Computed values

formula; space group; functional; G_VRH [GPa]; Young's modulus E in the Hill approximation [GPa]; highest Gamma-point phonon wavenumber of the calculated cell [1/cm]; mixing enthalpy with respect to P312 CsZnInCl6 and P312 CsZnInBr6 [meV per atom]; Hill-averaged Poisson ratio; polycrystalline longitudinal sound velocity [km/s]
CsZnInBr2Cl4; C2; PBEsol; 5.94; 15.95; 265.7; -0.855; 0.343; 2.668